PBEsol run on amorphous SiO2 with 4.1 OH/nm², band of the O-H stretch of OH bonded to Si (one mode per cell) at the reacting site before the step O-H* + O-MoCl4* → (O)2MoCl3* + HCl (earlier: MoCl5 binds at O-H and loses Cl as HCl), 1.5 nm² supercell (remark: one small patch, and a learned potential made the glass) finished: average length of the stretching bonds = 0.973 Å
r2SCAN+rVV10 run on otherwise H-terminated Si(110), band of the Si-C stretch of CH3 bonded to Si (mixed with the wag of SiH2 bonded to C and Si; one mode per cell) at the reacting site before the step SiH2CH3* → SiH* + CH4(g) (at two bonded surface atoms (Si-SiH2CH3 and Si-H)), 1.3 nm² supercell finished: average length of the stretching bonds = 1.875 Å, k_∥ (Cartesian, interatomic, along the bond) = 13.9 eV/Å², assigned motion's contribution to the vibrational band = 62 %
r2SCAN+rVV10 run on (0001)-oriented β-Si3N4 with 6.0 NH2 and 6.0 NH surface species per nm², band of the antisymmetric N-H stretch of NH2 bonded to Mo (one mode per cell) at the reacting site after the step N-MoCl4* + NH3 → N-MoCl3(NH2)* + HCl (earlier: MoCl5 binds at N-H and loses Cl as HCl; one surface proton had also moved), 1.5 nm² supercell (remark: the product may have lower forms) finished: average length of the stretching bonds = 1.013 Å, k_∥ (Cartesian, interatomic, along the bond) = 41.4 eV/Å²